Calculated properties

* LiCa2Mg (space group Fm-3m), Zr_Ca center, substituted fraction x = 1/16: DFT (PBE) density of states within about 0.4 eV of the Fermi level 0.938 states/eV per atom
* ZrTiSi4 (space group C2/m): DFT (PBEsol) density of states within about 0.4 eV of the Fermi level 0.272 states/eV per atom
* Bi2P2Te2S (space group P2/m): DFT (PBEsol) density of states within about 0.4 eV of the Fermi level 0.384 states/eV per atom
* HfZr (space group P-3m1): DFT (PBE) density of states within about 0.4 eV of the Fermi level 0.953 states/eV per atom
* MoWSi4 (space group Cmmm): DFT (PBE) density of states within about 0.4 eV of the Fermi level 0.124 states/eV per atom
* HfTi5N6 (space group C2/m): vdW-DF-C09 density of states within about 0.4 eV of the Fermi level 0.397 states/eV per atom
* Ba3P (space group P-31m), K_Ba center, substituted fraction x = 1/18: DFT (PBEsol) density of states within about 0.4 eV of the Fermi level 1.239 states/eV per atom
* LiMgPdHg (space group F-43m): rev-vdW-DF2 density of states within about 0.4 eV of the Fermi level 0.331 states/eV per atom